crystal  symmetry  system  functional  remark  ionisation energy [eV]
K2CdCl4  C2/m  (100) surface, 22.9 Å film  optB88-vdW  -  6.3
orthorhombic ordered Mg0.4Cd0.6S0.8Se0.2(100)  Imm2, no. 44  8.2 Å film  DFT-r2SCAN  -  6.4
CaMg2PBi  P3m1  (11-20) surface, 6.7 Å film  AM05  -  4.1
NbOBr2  C2  sheet, 1 layer  rVV10  -  5.8
Pb5SSe4  I4/m  (110) surface, 13.6 Å film  DFT (LDA)  -  5.0
Ca2MnO4  -  (010) slab, about 14 Å thick (on the ordered crystal's own axes), with Mg for the outermost Ca  DFT (LDA)  -  5.9
NaAlP2Se6  -  arsenic at the phosphorus position (AsP) in a sheet, 25% As  DFT-PBEsol  -  6.1
monoclinic NaRuBi2O6(001)  P21/c, no. 14  8.0 Å film  HISS  not the ground state; doubtful: this k-mesh is coarse for a metal  5.7
Zr2N2O  I4/mmm  (101) surface, 11.3 Å film  vdW-DF2  -  5.3
Cd2ZnTe3  Cc  (010) surface, 20.2 Å film  DFT-HSE06  -  5.7
PbZnTe2  R3m  sheet, 1 layer  sX-LDA  doubtful  6.0
tetragonal LaTaO4(101)  I41/a, no. 88  9.7 Å film  DFT-HSE06  -  6.2
tetragonal Ra2GeO4(001)  I4/mmm, no. 139  6.7 Å film  r2SCAN+D3(BJ)  -  2.8
α-RuP4(010)  -  4.7 Å film  HSEsol  -  5.8
monoclinic ordered ZrS1.25Se0.25Te0.5  Pm, no. 6  freestanding sheet, 2 layers  HSE06+D3(BJ)  doubtful: this k-mesh is coarse for a metal  5.5
tetragonal NaLi2AgI4(100)  I-42m, no. 121  6.6 Å film  DFT-HSE06  -  6.5
tetragonal K2HgGeSe4(100)  I-42m, no. 121  15.9 Å film  BLYP  -  5.0
orthorhombic In2GaSb3(010)  Imm2, no. 44  13.5 Å film  DFT (LDA)  -  4.5
monoclinic ordered SnS1.5Se0.5  Cm, no. 8  freestanding sheet, 1 layer  rev-vdW-DF2  doubtful  6.6
α-CsReO4  I41/amd  (001) surface, 14.7 Å film  DFT-PBEsol  -  7.4
Pb3SSe2  P21/m  (010) surface, 8.5 Å film  r2SCAN+rVV10  -  4.8
monoclinic Sb6S4Te5  C2/m, no. 12  freestanding sheet, 2 layers  DFT-r2SCAN  -  5.3
cubic Na2LiRhH6(110)  Fm-3m, no. 225  10.2 Å film  MS-B86bl  -  5.5
monoclinic Ba2CdB2O6(100)  C2/m, no. 12  8.5 Å film  mBEEF  -  4.5